## rhombohedral Bi$_{3}$AsSe$_{6}$ [R3m], (0001) in-plane biaxial strain of +2%
HSE06+D3(BJ) results
calculated smallest direct gap: 0.430 eV

## monoclinic Sr$_{2}$CuSn$_{3}$ [Cm]
vdW-DF-cx results
calculated band gap: 0.00 eV

## eta-AuSn$_{4}$ [Ccce], [001] axis strained uniaxially by -1.6%
MACE-MPA-0 (machine-learned potential) results
remark: without LO-TO splitting
top optical phonon: 123 cm⁻¹

## tetragonal AgHg$_{2}$AlTe$_{4}$ [I-42m]
r2SCAN results
remark: without LO-TO splitting
top optical phonon: 295 cm⁻¹

## rhombohedral YLiAu$_{4}$ [R3m]
PBEsol results
density of states within about 0.2 eV of the Fermi level: 0.475 states/eV per atom
shear modulus (Hill average): 35.02 GPa
Young's modulus (Hill average): 95.56 GPa
elastic constant C11: 173.5 GPa
elastic constant C12: 108.0 GPa
elastic constant C13: 83.16 GPa

## Ga7PBi6 [I-4m2]
HSE06 results
density of states within about 0.4 eV of the Fermi level: 0.056 states/eV per atom

## PbSe [P21/m], at 1.5 GPa
HSE06 results
calculated band gap: 0.69 eV
experimental value: PbSe (Fm-3m) at ambient pressure: band gap = 0.28 eV (direct)

## triclinic ordered MoS$_{0.5}$Se$_{1.5}$ [P-1]
r2SCAN+rVV10 results
lowest optical phonon at the zone centre (negative if imaginary): 119.2 cm⁻¹